Calculated properties

crystal	space group	case	theory	remark	result
HZO	No. 65	interstitial P atom (P_i)	HSE06	a lower state may be missing; a charge may not be stable; this method missed its lab check on levels	emission bandwidth at 300 K for hole capture by a center of charge -4 0.52 eV
gas-phase reaction SiH3(NsBu2) + H2O → SiH3(OH) + HNsBu2	-	-	transition-state theory on PBE0-D3(BJ)	not checked against measurements; the barrier from the reactants' complex may be much higher	base-10 logarithm of the per-molecule reaction rate in s⁻¹ at 200 °C and p(co-reactant) = 100 Pa -5.9; base-10 logarithm of the per-molecule reaction rate in s⁻¹ at 300 °C and p(co-reactant) = 100 Pa -4.6; base-10 logarithm of the per-molecule reaction rate in s⁻¹ at 400 °C and p(co-reactant) = 100 Pa -3.7
aluminum arsenide	No. 216	slip by 1/2[1-10] on the (111) plane, in the shuffle set, under 3% tensile strain along the plane's normal, counting the work against that constant stress	PBEsol on r2SCAN geometries	not checked against measurements	γus (normal and lateral relaxation) 962 mJ/m²
OH-terminated amorphous Al2O3 (7.2 OH nm⁻²)	-	methanethiol adsorbed, 1.11 nm² cell, gas at 10 Pa	transition-state theory on ωB97M-V//r2SCAN+rVV10	not checked against measurements; one patch of a glass that a learned potential made; the slab has a lower form	log10(equilibrium coverage) of the molecularly adsorbed species at 250 °C, as a fraction of sites and with reactions neglected -5.6